Computed values

crystal & space group & theory & lattice constant a [Å] & lattice constant c [Å] & density [g/cm³] & mean distance to the nearest neighbour [Å] & shortest distance between two atoms [Å] \\
\hline
tetragonal Al$_{2}$SiSe & I$\bar{4}$2d & DFT (r2SCAN) & 5.703 & 11.53 & 2.853 & 2.447 & 2.414 \\